compound	space group	functional	V/N [Å³/atom]
RbAgC2	P4/mmm	r²SCAN	27